First-principles data

Calculations on [Hf(C$_3$H$_2$O$_4$)$_2$(OH)(H$_2$O)$_2$]- (solvent: water) (pentagonal bipyramidal, singlet, ligand bound by 4 carboxyl O; ligand, in any protonation state: malonate) with ωB97M-V/SMD//B3LYP-D4 with no outer waters yield a minimum Wiberg bond order between Hf and a carboxyl O of the ligand of 0.47, a highest Hf–O(carboxyl) Wiberg bond order of 0.52, a Wiberg bond index (WBI) between Hf and the hydroxo ligand of 0.89 and a Hf–O(H2O) WBI of 0.34.